DFT results

PBE+D3 gives an ordered In0.6Ga0.4P(100) slab [No. 119] (8.2 Å thick) an ionization energy of 5.27 eV.

HSE predicts that a freestanding sheet of Sn2Ge2H (outermost H replaced by Br) has an ionization energy of 5.73 eV.

HSE06@PBE predicts that a sheet of In2SeS [P63mc] (2 layers) (remark: doubtful) has an ionization energy of 6.10 eV.

HSE06@PBE gives the (0001) surface of α-Ga2O3 [R-3c] (13.5 Å film) an ionization energy of 8.23 eV.

HSE06@PBE gives a Na2BrF(110) slab [No. 123] (14.0 Å thick) an ionization energy of 7.76 eV.

PBE0@PBE predicts that the (11-20) surface of InAl2BP4 [P3m1] (9.4 Å film) has an ionization energy of 5.75 eV.

GGA-PBE gives the (11-20) surface of CsBiF6 (cesium hexafluorobismuthate) [No. 148] (12.0 Å thick) an ionization energy of 9.60 eV.

RPBE gives a ScInO3(0001) slab [No. 148] (4.7 Å thick) an ionization energy of 5.06 eV.

GGA-PBE predicts that an ordered Hf0.5Zr0.5O2(010) slab [No. 59] (3.5 Å thick) has an ionization energy of 5.87 eV.

SCAN gives a vacancy-ordered double perovskite rubidium hexachloropalladate(111) slab (22.7 Å thick) an ionization energy of 7.02 eV.

HSE06@PBE predicts that a NaCl-type lithium iodide(110) slab (8.4 Å thick) has an ionization energy of 6.45 eV. As measured, LiI (Fm-3m) has an ionisation energy of 7.3 eV (photoemission threshold).

PBE+D3(BJ) gives a freestanding sheet of WSSe [No. 6] (N = 2 layers) (remark: doubtful) an ionization energy of 4.97 eV.

GGA-PBE predicts that a Ga5PAs2Sb2(11-20) slab [No. 160] (6.2 Å thick) has an ionization energy of 4.86 eV.

GGA-PBEsol predicts that a PtPdSe4(010) slab [No. 14] (11.8 Å thick) has an ionization energy of 4.60 eV.

HSE gives an orthorhombic perovskite calcium titanate(001) slab (8.0 Å thick) an ionization energy of 7.13 eV.

optB88-vdW gives a B2NP(11-20) slab [No. 156] (8.7 Å thick) an ionization energy of 4.99 eV.